First-principles data

the gas-phase dissociation HfCp2F⁻ → HfCp2 + F⁻ was studied in ωB97M-V//ωB97X-D3(BJ) (remark: not checked against measurements; a ground state's spin is unsure), where its D(0 K) equals 3.67 eV.
the gas-phase unimolecular decomposition of the GeCl2Br2 cation to GeCl2Br + Br⁺ was studied in ωB97M-V//ωB97X-D3(BJ) (remark: not checked against measurements), where its D(0 K) equals 4.26 eV.
Within ωB97M-V//ωB97X-D3(BJ), the gas-phase unimolecular decomposition of the BF2(OH) cation to BF(OH) + F⁺ (remark: not checked against measurements) is found to have a D(0 K) of 11.85 eV.
the gas-phase dissociation Cl2O⁻ (much stretched) → ClO⁻ + Cl was studied in ωB97M-V//ωB97X-D3(BJ) (remark: not checked against measurements), where its D(0 K) equals 1.75 eV.
the gas-phase dissociation AlCl2(Me-amd)⁺ → AlCl(Me-amd)⁺ + Cl (Me-amd: N,N'-dimethylacetamidinato) was studied in ωB97M-V//ωB97X-D3(BJ) (remark: not checked against measurements), where its D(0 K) equals 2.53 eV.
the dissociation of gas-phase POI⁺ into PO⁺ and I was studied in ωB97M-V//ωB97X-D3(BJ) (remark: not checked against measurements), where its D(0 K) equals 1.00 eV.
the reaction LaCl2(NCO)⁺(g) → LaCl2(g) + NCO⁺(g) was studied in ωB97M-V//ωB97X-D3(BJ) (remark: not checked against measurements), where its D(0 K) equals 7.08 eV.
the gas-phase dissociation ZrF3(OH)⁺ → ZrF2(OH) + F⁺ was studied in ωB97M-V//ωB97X-D3(BJ) (remark: not checked against measurements), where its D(0 K) equals 12.36 eV.